ordered Hf0.5Ti0.5S2 (space group Imma); SG4; bulk modulus K: 48 GPa
Zr-Nb-Ga compound Zr4NbGa3 (space group I4/mcm); r2SCAN; bulk modulus K: 124 GPa
Pd-Ag-Zn-In compound PdAgZnIn (space group F-43m); PBEsol; bulk modulus K: 126 GPa
Ca2AgN (space group Cmcm); PBEsol; bulk modulus K: 57 GPa
vanadium nickel phosphide (V4Ni2P3) (space group Amm2); PBEsol; bulk modulus K: 233 GPa
ordered InTe0.25S0.75 (space group Pm); MACE-MPA-0+D3(BJ) (machine-learned potential) (remark: doubtful: it relaxed to a cell whose proportions differ from the given one's by over 8%); bulk modulus K: 39 GPa
Ta-Mo compound Ta5Mo2 (space group C2/m); PET-OMat-S (machine-learned potential); bulk modulus K: 204 GPa
silver zinc aluminum sulfide (AgZn2AlS4) (space group I-42m); r2SCAN; bulk modulus K: 76 GPa
Hf3Nb2C3N2 (space group I4/mmm); PBEsol; bulk modulus K: 284 GPa
Rh3Ru2OsBa3P6 (space group F222); PET-MAD-S 1.6 (machine-learned potential); bulk modulus K: 86 GPa
yttrium nickel germanide (Y6NiGe2) (space group P-62m); r2SCAN; bulk modulus K: 64 GPa
HfTa2WSi2 (space group Fmm2); r2SCAN; bulk modulus K: 219 GPa